DFT results

Task: estimate the HSE06 on r2SCAN geometries result for an O atom (bonded to 1 In, 1 Ga and 1 Zn at 1.82 to 2.09 Å) in amorphous InGaZnO4 with a low mass density of 5.24 g cm⁻³ (sample 7, generated by quenching, no defect introduced) (remark: such values missed their lab check; a learned potential made the glass).
Answer: ¹⁷O quadrupole coupling constant (C_Q) 4.25 MHz

Q: What does harmonic transition-state theory on r2SCAN+rVV10//rev-vdW-DF2 give for SiF2N(CH3)2* ⟶ SiFN(CH3)2* + F* at the Si-terminated (011) facet of RhSi (MnP structure type, lattice constants b < a < c) (remark: the same calculation in rev-vdW-DF2 missed its lab check on barriers)?
A: The log10 of the forward rate coefficient in s⁻¹ at 200 °C is 4.8, the log10 of the forward rate coefficient in s⁻¹ at 300 °C is 6.2, the log10 of the forward rate coefficient in s⁻¹ at 400 °C is 7.2 and the log10 of the reverse rate coefficient in s⁻¹ per surface site at 300 °C, for unit coverages of the reacting species is 6.0.

Task: estimate the r2SCAN+rVV10 result for SiH3(NEt2) adsorbed on a free monolayer of MoS2 (non-dissociative adsorption, θ = 0.72 nm⁻²) (remark: not checked against measurements).
Answer: energy of adsorption, negative when adsorption is favorable -0.51 eV

Q: What does binary-encounter-Bethe (BEB) theory on Hartree-Fock orbitals with an ωB97M-V threshold give for gaseous B(SH) (name: (sulfanyl)boron) (remark: not checked against measurements)?
A: The total cross section for ionization by electron impact at 10 eV is 0.134 Å², the total cross section for ionization by electron impact at 12 eV is 0.572 Å², the total cross section for ionization by electron impact at 15 eV is 1.45 Å², the total cross section for ionization by electron impact at 20 eV is 2.94 Å², the total cross section for ionization by electron impact at 30 eV is 4.76 Å² and the total cross section for ionization by electron impact at 50 eV is 5.97 Å².

Task: estimate the ωB97X-D3(BJ) result for the gas-phase ligand exchange Ni(CH2CHCH2)Cp + SiH2Cl2 → NiHCp + SiHCl2CH2CHCH2.
Answer: R_Ni–C (reacting bond in reactant 1) 1.94 Å, MBO of the reacting Ni–C bond in reactant 1 1.96, q_Hirshfeld(Ni) in the first reactant 0.10 e, d(Si–H) of the reacting bond in the second reactant 1.47 Å, Mayer bond order in reactant 2 of the Si–H bond involved in the reaction 0.94 and Hirshfeld charge of the silicon atom in the second reactant 0.35 e

Q: What does LAK on r2SCAN geometries give for a Ga atom (bonded to 4 O; 3.48 Å from the defect) at an O vacancy holding one H (charge -1; as H on metal; the missing O was bonded to 1 In and 2 Ga; nearest metals Ga at 1.8 Å, In at 2.0 Å, Ga at 2.7 Å, Ga at 3.0 Å and Ga at 3.5 Å) in amorphous In-Ga mixed oxide with a molar In-to-Ga ratio of 3:1 (remark: such values missed their lab check; a learned potential made the glass; it may ionize in a larger cell; metals trap two of the electrons, and in HSE06 such forms are almost never as stable as charge +1)?
A: The ⁷¹Ga quadrupole coupling constant (C_Q) is -14.4 MHz.

Task: estimate the B2GP-PLYP-D3(BJ)//ωB97X-D3(BJ) result for the gas-phase dissociative ionization e⁻ + WF5(OEt) → WF5 + OEt⁺ (rearranged) + 2 e⁻ (remark: not checked against measurements).
Answer: thermodynamic threshold (T = 0 K) 10.39 eV

Task: estimate the CCSD(T)//ωB97X-D3(BJ) result for the gas-phase dissociation PMe3 → PMe2 + CH3 (remark: not checked against measurements).
Answer: bond dissociation energy D_0 3.11 eV

Task: estimate the PBEsol (partly with r2SCAN force constants) + T-matrix and Boltzmann transport result for Ti on Si's site in β-Si3N4 (space group P63/m) (neutral, 1e20 defects/cm³) (remark: the same calculation in r2SCAN missed its lab check; this method makes the pure crystal's conductivity far too high).
Answer: lattice thermal conductivity perpendicular to the c axis at 300 K 67.6 W m⁻¹ K⁻¹ and phonon thermal conductivity parallel to the c-axis at T = 300 K 130 W m⁻¹ K⁻¹

Task: estimate the rev-vdW-DF2 result for the OH adsorbate on a tetragonal MoSi2(112) slab with Si termination and a pre-existing O adlayer of 14.5 atoms nm⁻² (supercell area of 1.24 nm²) (remark: the surface itself rearranges; the layer rearranges into a lower form than its reference; the layer has a lower arrangement that the search missed; may include a further rebuilding of the surface).
Answer: net QTAIM charge on the adsorbate -0.79 e, Δφ on adsorption -0.08 eV and highest-frequency harmonic mode of the adsorbate 3707 cm-1

Task: estimate the RPBE on r2SCAN geometries result for the half-slipped configuration for 1/6[11-2] slip on (111) in a random fcc Ag0.917In0.083 alloy (neglecting segregation) (remark: not checked against measurements).
Answer: γ_GSF 73.0 mJ/m²

Task: estimate the r2SCAN result for the He interstitial in titanium disilicide (space group Fddd, no. 70) (other low-energy He site, coordination shell 2 Ti + 1 Si, distance to nearest ideal Si position 1.34 Å).
Answer: He Bader charge -0.15 e and V_Bader(He) 4.0 Å3